r2SCAN predicts that fluorine displaced off-center from the silicon lattice site in TiSi (No. 62) (remark: not checked against measurements) has a defect formation energy relative to the lowest-energy F site at the Ti-rich limit where a native defect becomes spontaneous of 0.00 eV, a defect formation energy relative to the lowest-energy F site at the Si-rich limit where a native defect becomes spontaneous of 1.52 eV and a defect formation energy relative to the lowest-energy F site, with chemical potentials halfway between their extremes of 0.00 eV.